Ag-Li-Zn compound Ag4LiZn3 in Im-3m, cubic | DFT (r2SCAN) | ΔHf -0.10 eV per atom
gamma-TiCu(101) surface, d_slab = 13.8 Å | DFT (PBE) | γ_surf 2.15 J/m²
BiSbTe3 in P2_1/m, monoclinic | PBEsol+D3 (remark: doubtful: the gap is so narrow that the bands may be crossed or inverted) | computed minimum direct energy gap 0.083 eV
titanium nitride TiN, (110) surface plane, d_slab = 8.9 Å | DFT (PBEsol) | γ_surf 2.94 J/m²
SiGe7 in P3m1, trigonal, neutral Ge vacancy (site 3 of 7), supercell size: 72 atoms | DFT (LDA) (remark: doubtful) | M_tot per cell 0.250 μ_B | maximum site-projected spin moment 0.086 μ_B
Ag-Cu-Sn compound Ag2CuSn in P2_1/m, monoclinic, (100) surface plane, d_slab = 14.6 Å | r2SCAN+SOC (remark: doubtful: it includes the strain energy of another functional's geometry) | γ_surf 0.68 J/m²
CdHgZn2SeS3 in Pm, monoclinic | DFT (PBEsol) | mean S–neighbor distance (4 nearest neighbors) 2.437 Å | mean Se–neighbor distance (4 nearest neighbors) 2.535 Å
lutetium osmium silicide LuOs2Si2 in I4/mmm, tetragonal, (100) surface plane, d_slab = 4.1 Å | DFT (PBE) | N(E) within ~0.2 eV of EF 0.969 states/eV per atom
Sn2Ge2Se3Te in Pm, monoclinic, 2D sheet, N = 2 layers | rev-vdW-DF2 | computed minimum direct energy gap 0.556 eV
CuPt-ordered GaAlAs2 in R3m, rhombohedral, Ge-for-Ga substitution, 1 in every 7 substituted | DFT (PBE) (remark: doubtful: it includes the strain energy of another functional's geometry) | energy of substitution 1.33 eV
Ta2W3Ge2Si8 in Fmm2, Bi substituting for Ge, 25% Bi | DFT (LDA) | N(E) within ~0.4 eV of EF 0.262 states/eV per atom
KCrAs2S7 in C2, monoclinic | PBEsol0 | maximum site-projected spin moment 2.933 μ_B